DFT results

Crystal & Case & Method & Remark & Result \\
\hline
InGaZnO$_{4}$ in the amorphous state & O atom (neighbours Zn at 1.93 Å (which has 4 O), Zn at 1.99 Å (4 O), Zn at 2.17 Å (4 O), In at 2.21 Å (4 O); 2.41 Å from the defect) at an O vacancy holding two H (charge +1; as two H on metals; the missing O was bonded to 2 In, 1 Ga and 1 Zn; nearest metals In at 2.1 Å, Zn at 2.2 Å, Ga at 2.3 Å, In at 2.7 Å and Zn at 3.1 Å) & LAK on r2SCAN geometries & a learned potential made the glass; the structure isn't a minimum in HSE06; this form is never the stable one in HSE06 & net s spin on the atom (in its PAW sphere) 0.006 electrons; net p spin on the atom (in its PAW sphere) 0.133 electrons \\
amorphous mixed oxide of indium, gallium and zinc in the atomic proportions 1:2:1 & Ga atom (neighbours O at 1.85, 1.85 and 1.86 Å; nearest metal Zn at 3.06 Å; 1.83 Å from the defect) with the most spin in its sphere at an O vacancy (charge +1; the missing O was bonded to 1 In, 2 Ga and 1 Zn; nearest metals Ga at 1.8 Å, In at 2.4 Å, Ga at 2.4 Å, Zn at 2.4 Å and Ga at 3.5 Å) & HSE06 on r2SCAN geometries & a learned potential made the glass; this form is never the stable one in HSE06 & net s spin on the atom (in its PAW sphere) 0.109 electrons; net p spin on the atom (in its PAW sphere) 0.111 electrons; net d spin on the atom (in its PAW sphere) 0.009 electrons \\